Computed values

formula  symmetry  method  result
In₅GaSn  Imma, orthorhombic  r2SCAN  Bader volume averaged over In sites 26.5 Å^3; Bader volume averaged over Ga sites 20.3 Å^3; Bader volume averaged over Sn sites 28.9 Å^3
CaNpO₄  C2/m, monoclinic  r2SCAN+U  calculated electronic band gap 1.16 eV
Ta₂V₃Mo  R3̄m, rhombohedral  r2SCAN  d_NN(V–Mo) 2.53 Å; d_NN(Ta–V) 2.97 Å
VFe₂AlB₄  Pmmm, orthorhombic  r2SCAN  main component V_zz of the EFG tensor at Al -1.43 ×10²¹ V/m²; η of the EFG at Al 0.06; magnitude of e²qQ/h at the Al site 5.06 MHz; highest Al NQR frequency 1.52 MHz
Zr4C2PS  P-6m2  r2SCAN  (ρλ)_max (worst transport axis) 46.3 ×10⁻¹⁶ Ω m²
C₁₅H₁₅FN₂OS  Cc, monoclinic  r2SCAN+rVV10  stiffness matrix element C46 -2.3 GPa
rock-salt GdSb  -  r2SCAN+rVV10  R(450 nm) 37 %; R(550 nm) 39 %; R(633 nm) 40 %; R(650 nm) 40 %
Sc₅Ir₂Ga₅  Immm, orthorhombic  r2SCAN  mean Bader charge on scandium atoms 1.47 e; mean Bader charge on iridium atoms -1.98 e; mean Bader charge on gallium atoms -0.68 e
Ba₂In₄GaSn₃  P4̄m2, tetragonal  r2SCAN  plasma energy 4.63 eV; rms band velocity at the Fermi level 9.60 ×10⁵ m/s; ρ_0λ product 23.8 ×10⁻¹⁶ Ω m²; lowest free-carrier plasma energy 1.22 eV; plasma frequency along the direction where it is highest 5.60 eV; product of resistivity and electron mean free path along the most favourable axis 16.6 ×10⁻¹⁶ Ω m²
Mg3Cd2O4(OH)2  P-3m1  r2SCAN+rVV10  V/N 10.0 A^3/atom
CsInP  C2/m, monoclinic  r2SCAN + spin-orbit coupling  valence-band spin splitting Δ_v 0.00 meV; VB spin-splitting coefficient α 0.00 eV Å; spin splitting of the conduction band 0.00 meV; spin-splitting parameter α of the conduction band 0.00 eV Å
Ag5BiO4  P21/c  r2SCAN  number of electrons in occupied 4d states per Ag atom 9.7; silver 4d band centre (filled states only, valence band top at zero) -3.29 eV; number of electrons in occupied 6s states per Bi atom 1.7; bismuth 6s band centre (filled states only, valence band top at zero) -8.79 eV; number of electrons in occupied 6p states per Bi atom 1.4; bismuth 6p band centre (filled states only, valence band top at zero) -4.27 eV
CaMnIrSi2  I-4m2  r2SCAN  ε′(633 nm) 3.3; optical dielectric constant (imaginary part, 633 nm) 19
Co₃B  I4̄, tetragonal  r2SCAN  (ρλ)_max (worst transport axis) 16.9 ×10⁻¹⁶ Ω m²; transport spin polarization 82 %
MgPd₆Cu  P4/mmm, tetragonal  r2SCAN  CIELAB lightness L* 84; color coordinate a* 1; CIELAB b* 2; chroma in the CIE L*a*b* colour space 2
YPt₇  Fm3̄m, cubic  r2SCAN  number of electrons in occupied 4d states per Y atom 2.2; Y 4d-band center vs. E_F (occupied states) -4.09 eV; number of electrons in occupied 5d states per Pt atom 9.0; Pt 5d-band center vs. E_F (occupied states) -3.24 eV
YAgIn  P6̄m2, hexagonal  r2SCAN  mean Bader charge on yttrium atoms 1.63 e; mean Bader charge on silver atoms -0.93 e; mean Bader charge on indium atoms -0.70 e
Hf3Ga2Al4  C2/m  r2SCAN  imaginary part of the dielectric constant due to interband transitions at 0.5 eV 62; imaginary part of the dielectric constant due to interband transitions at 0.75 eV 57; imaginary part of the dielectric constant due to interband transitions at 1 eV 45; imaginary part of the dielectric constant due to interband transitions at 1.25 eV 29; imaginary part of the dielectric constant due to interband transitions at 1.5 eV 26; imaginary part of the dielectric constant due to interband transitions at 2 eV 22
Cs4HfSe4  I-42m  r2SCAN+rVV10  electron band mass 0.94 m_e
Ba₄MgAg  P4/mmm, tetragonal  r2SCAN  R(450 nm) 42 %; R(550 nm) 44 %; R(633 nm) 48 %; R(650 nm) 50 %
La6Au2ON  P21/c  r2SCAN+rVV10  N(E_F) including spin-orbit coupling 0.62 per eV per atom
Gd₅Mo₂O₁₂  P1, triclinic  r2SCAN+U  calculated V(∂E_g^dir/∂V) 3.23 eV; logarithmic volume derivative of the magnetic moment 0.33; bulk modulus 150 GPa
Fr2IrCl6  Fm-3m  r2SCAN+rVV10  energy above the hull (EAH) 0.0 meV/atom; crystal density 5.19 g cm⁻³; DFT+SOC formation energy -1.539 eV atom⁻¹
BaMnO₄  P2₁2₁2₁, orthorhombic  r2SCAN+U shifted to the HSE06 gap  calculated onset–gap separation (E_onset − E_gap) 0.05 eV; threshold energy for direct absorption of 10 per micrometer 1.91 eV; direct optical absorption coefficient α at λ = 589 nm 24 per μm; η_max of an ideal 0.5 μm thick solar cell (direct transitions only) 17.2 %